First-principles data

## amorphous SiO₂ surface with an OH density of 4.1 nm⁻², triethylaluminium adsorbed on a full inhibitor layer of (dimethylamino)trimethylsilane (bound by SiMe3(NMe2) + H* → SiC3H9* + C2H7N; 2.8 per nm²), less one molecule per cell,, 1.45 nm² cell
optB88-vdW//r2SCAN+rVV10 results
remark: not checked against measurements; one patch of a glass that a learned potential made; the slab has a lower form
molecular adsorption energy, E(surface + molecule) − E(surface) − E(molecule): -1.20 eV

## clean tungsten (110) surface, tetrakis(dimethylamido)molybdenum adsorbed on a full inhibitor layer of acetylacetone (enol) (bound by Hacac → C5H7O2* + ½ H2; 2.7 per nm²), 1.48 nm² cell
rev-vdW-DF2//r2SCAN+rVV10 results
remark: not checked against measurements
molecular adsorption energy, E(surface + molecule) − E(surface) − E(molecule): -0.65 eV